First-principles data

## L12 Ni3Mn (Pm-3m, No. 221), biaxial ε∥ = -0.5%, (111) plane
PET-OMat-S (machine-learned potential) results
energy difference ΔE with respect to the unstrained lattice: 0.718 meV/atom
mean in-plane stress σ∥ (positive = tensile): -2.066 GPa